Bi6 Pd1 Pt1 (#12) was studied in r²SCAN+rVV10, where its resistivity times mean free path along worst axis equals 24.5 ×10⁻¹⁶ Ω m².
Br6 Cr1 In2 Sn1 (#2) was studied in DFT-HSE06, where its computed band gap equals 2.69 eV.
Within DFT-r2SCAN, Sr2Mg3ZnSn4 (P-4m2) is found to have a reflectance (450 nm) of 59 %, a reflectance (550 nm) of 54 %, a reflectance (633 nm) of 45 % and a reflectance (650 nm) of 44 %.
Mg2 Ni1 (#139) was studied in DFT-r2SCAN, where its mean Bader charge (Mg) equals 1.39 e and its mean Bader charge (Ni) equals -2.79 e.